Computed values

Pm-3m FeRh(110) on F-43m ZnS(110) by r²SCAN+rVV10 -> minimum distance across the interface d_min 2.35 Å, potential step due to the interface dipole 0.247 eV
P42/mnm ZnF2(100) on R-3c AlF3(01-12), fit 2 by r²SCAN+rVV10 with HSE06 band edges -> valence band offset E_v(film) − E_v(substrate) 1.05 eV, conduction band offset E_c(film) − E_c(substrate) -3.54 eV
Pnma HfSi(001) on P21/m Y2S3(10-1) by r²SCAN+rVV10 -> minimum distance across the interface d_min 2.42 Å, potential step due to the interface dipole 0.108 eV
Fm-3m ZrC(100) on P63/mmc Nb2AlC(10-10) by r²SCAN+rVV10 -> work of separation (WoS) 1.67 J/m², minimum distance across the interface d_min 2.08 Å, CPD -0.0646 eV
Fm-3m AgBr(100) on F-43m TiNiSn(100) by r²SCAN+rVV10 -> work of separation (WoS) 1.68 J/m², minimum distance across the interface d_min 2.51 Å, potential step due to the interface dipole 0.0188 eV
Fm-3m Au(100) on I4_1/amd HfSiO4(110) by r²SCAN+rVV10 -> minimum distance across the interface d_min 2.49 Å, potential step due to the interface dipole 0.588 eV
Ti5Si3/InP(100) by DFT (r2SCAN) -> interface energy 0.0866 J/m²
TaRu4Al3 (Im-3m) by DFT (r2SCAN) -> total magnetic moment per atom 0.00 μ_B/atom